DFT results

Formula & System & Functional & Remark & Overall energy of reaction per atom etched [eV] \\
\hline
fluorinated monoclinic HfO2(-111), with 18.3 F per nm² & reaction Hf* + 4 F* + 4 HCl(g) → Hf vacancy + HfCl4(g) + 4 HF(g) at a top Hf atom (originally bonded to 6 F; already out on the surface, 6.3 Å from its lattice site), in a rebuilt form of the surface, 1.31 nm² cell & ωB97M-V//r²SCAN+rVV10 & r2SCAN+rVV10 missed its lab check on which materials etch; the surface has many rebuilt forms, and lower ones may exist; the surface is metastable, as it has a lower form & 3.34 \\
HfF4(-111) & reaction Hf* + 4 F* + 2 HNMe2(g) → Hf vacancy + HfF2(NMe2)2(g) + 2 HF(g) at a top Hf atom (originally bonded to 6 F), 1.78 nm² cell & ωB97M-V//r²SCAN+rVV10 & r2SCAN+rVV10 missed its lab check on which materials etch & 5.20 \\